First-principles data

[ωB97M-V/SMD//B3LYP-D4 with no outer waters] the aqueous conversion of [BaCl(OH)(H2O)7] (distorted tricapped trigonal prismatic, singlet) to [BaCl(OH)(H2O)3] (trigonal bipyramidal, singlet), balanced by liquid water (remark: not checked against measurements): ΔG° at 25 °C = 1.7 kJ/mol
[hybrid DFT (HSE06)] a-InGaZnO (In:Ga:Zn = 2:1:2) with one O atom replaced by N, on a host O site, original nearest neighbours Zn (1.93 Å), Zn (1.93 Å), In (2.16 Å) and In (2.22 Å) (remark: a learned potential made the glass; not checked against measurements, and a related check on crystals missed; a single hole may be bound too weakly; one site in one model): (0/+) charge transition level below the CBM = 0.88 eV, (-/0) charge transition level below the CBM = 1.02 eV, (0/+) charge transition level above the VBM = 1.44 eV, (-/0) charge transition level above the VBM = 1.30 eV
[transition-state theory on rev-vdW-DF2//r2SCAN+rVV10 (no better than guessing on published processes)] bare W(110) surface relative to amorphous SiO2 with 4.1 OH nm⁻², initial uptake of MoOCl4 after the inhibitor 3-hexyne (100 Pa; a full layer wherever it stays), p_precursor = 10 Pa (remark: this method missed its lab check on sticking probabilities; first steps on ideal surfaces, not a film's selectivity; one patch of a glass that a learned potential made; the limits are for a further step that takes 1 s or no time; the slab has a lower form; this approach missed its lab check on selectivity; uptake on W(110) is rough): lower bound on log10 of the ratio of uptake rates, W(110) to SiO2, at 250 °C = -5.3, lower bound on log10 of the ratio of uptake rates, W(110) to SiO2, at 400 °C = -7.1, lower bound on log10 of the ratio of uptake rates, W(110) to SiO2, at 550 °C = -8.2, log10(uptake rate on W(110) / uptake rate on SiO2) at 250 °C, upper limit = -3.1, log10(uptake rate on W(110) / uptake rate on SiO2) at 400 °C, upper limit = -2.5, log10(uptake rate on W(110) / uptake rate on SiO2) at 550 °C, upper limit = -2.0
[DFT (LDA)] layered hexagonal (held flat) AlN with Y on 8.33% of the cation sites, with the dopants filling whole columns along c, stress-free, Al44Y4N48 cell (remark: the same calculation in HSE06 missed its lab check): calculated band gap E_g (counting any defect levels) = 2.8 eV
[rev-vdW-DF2 on r2SCAN+rVV10 geometries] borophosphosilicate glass (BPSG) with 3 B and 2 P atoms per 14 Si atoms (Si28B6P4O75 cell), reaction B-O + HF → B-F + H-O of one molecule with one B-O bond, one typical scissile bond of 1.35 Å, first coordination shell of the attacked B: 3 O, of the leaving O: 1 B and 1 Si subtending 142° (remark: not checked against measurements; the glass is a bond-switching model): ΔE(free molecule + empty glass → pre-reaction complex) = -0.40 eV
[HSE06 on r2SCAN+rVV10 geometries] Hf0.5Zr0.5O2:In (Pca2₁, 18.8% cation-site substitution, 4.69% of O sites vacant for charge balance), unstressed, one Hf13Zr13In6O61 SQS, +P to −P along the lowest unconstrained path located, 32 f.u. switched (remark: not checked against measurements; the polar phase is strongly distorted; a more distorted form of the stress-free polar phase is lower; its saddle is one of uniform reversal): polarization switching barrier = 32.5 meV per formula unit
[LDA on r2SCAN+rVV10 geometries] zero-bias junction of w-GaN(0001) with Nb-terminated NbN(111) on both sides, film with 8 cation planes, rocksalt NbN coherently strained to it, no domain walls (remark: the same calculation in HSE06 missed its lab check; an interface reacted; a band edge is near the Fermi level in r2SCAN+rVV10, so carriers may spill into the film; in GaN, electron barriers came out too high and hole barriers too low): Φ_n (P pointing away from the interface) = 0.52 eV, n-type Schottky barrier with polarisation pointing towards the interface = -0.03 eV, hole barrier height for polarization directed away from the interface = 1.47 eV, Schottky barrier for holes Φ_Bp (P toward the contact) = 2.02 eV
[binary-encounter-Bethe (BEB) theory on Hartree-Fock orbitals with an ωB97M-V threshold] gaseous [AlMe2(OiPr)]2, name: isopropoxodimethylaluminium dimer (remark: not checked against measurements): total electron-impact ionization cross section at 70 eV = 34.9 Å², total electron-impact ionization cross section at 100 eV = 34.1 Å², total electron-impact ionization cross section at 200 eV = 27.2 Å², total electron-impact ionization cross section at 500 eV = 15.9 Å², total electron-impact ionization cross section at 1000 eV = 9.66 Å²
[rev-vdW-DF2] atomic B on the Si-terminated TaSi2(10-12) surface, 1.0 B atoms/nm², most stable site: Δz of B from the topmost clean-surface atoms (positive outward) = -0.32 Å, B–Si nearest-neighbour distance = 1.98 Å, q_Bader(B) = -1.62 e
[RPBE//r2SCAN+rVV10] amorphous SiO2 with an areal fluorine density of 4.1 atoms/nm², etch step (*O)2SiF2 + H(g) → (*O)SiHF2 + *O• (H• breaking the Si-O back bond, from the Si side), reactant geometry around one Si of the site: r(Si-F) = 1.56, 1.58 Å, r(Si-O) = 1.60, 1.61 Å, the 1.60 Å bond dissociates, in-plane cell area 1.45 nm² (remark: not checked against measurements; one patch of a glass that a learned potential made; one site of one small amorphous model; the surface is metastable, as it has a lower form): adsorption energy E_ads before reaction (negative = exothermic) = 0.06 eV, energy of the product state with respect to the non-interacting reactants = 1.60 eV
[LAK + Landauer transport] Al substituting for Sc at the Σ11 (113)[1-10] symmetric tilt grain boundary in L12 Al3Sc, 1.81 at/nm² of solute (remark: the same calculation in r2SCAN missed its lab check on pure metals' clean boundaries; may not be converged): Δγ_GB (specific resistance change from the clean GB) = -0.29 fΩ m², AR = 1.49 fΩ m², mean electron reflectivity = 46.0 %, Landauer–Büttiker conductance per unit area = 0.3088 ×10¹⁵ S/m²
[rev-vdW-DF2//r2SCAN+rVV10] Cl2 on clean monoclinic HfO2(-111), coverage 0.76 per nm², reacted: split into Cl (on O) and Cl (on Hf), 1 Cl-Cl bond opened (remark: not checked against measurements; other products may be lower): adsorption energy of the reacted state relative to the gas-phase molecule (negative if exothermic) = -1.20 eV
[harmonic transition-state theory on rev-vdW-DF2] the reaction Ni(CH3N(CH3)CH2CHN(CH3)CH3)Cl2* → NiCl2* + CH3N(CH3)CH2CHN(CH3)CH3* on Al/Ni-terminated NiAl(110) (remark: this method missed its lab check on barriers; the barrier may be far too high, as the path may not begin at the reactant's lowest pose): log10(k_1/s⁻¹), forward step, T = 200 °C = 2.0, log10(k_1/s⁻¹), forward step, T = 300 °C = 4.1, log10(k_1/s⁻¹), forward step, T = 400 °C = 5.6, log10 k_b (s⁻¹ per site, unit coverages) at 300 °C = 2.8
[hybrid DFT (HSE06)] monoclinic IGZO (InGaZnO4) [P2/m, no. 10], substitutional osmium impurity at the gallium site, Ga and Zn ordered in rows, charge +2, spin 1/2, about Cs symmetry, nucleus: Ga with 4 O at 1.87 to 1.93 Å, 3.19 Å from the atom with the most spin (remark: the isotropic part lacks core polarization): smallest-magnitude principal value of the ⁶⁹Ga hyperfine tensor = -9.64 MHz, middle principal value of A(⁶⁹Ga) by magnitude = -10.5 MHz, largest-magnitude principal value of the ⁶⁹Ga hyperfine tensor = -10.8 MHz
[ωB97M-V//ωB97X-D3(BJ)] gas-phase dissociative electron attachment e⁻ + SnCl3(OPh) → SnCl3 + OPh⁻ (remark: not checked against measurements): thermodynamic energy threshold E_thr at 0 K = 0.13 eV
[ωB97X-D3(BJ)] the product complex of the gas-phase abstraction RuOF4 + H → RuOF3 + HF, doublet: entropy relative to the separated reactants at 298 K and 1 bar = -55.9 J/(mol K), net charge of the first reactant fragment from Hirshfeld population analysis = -0.25 e, total spin population on the atoms of the first reactant = 1.00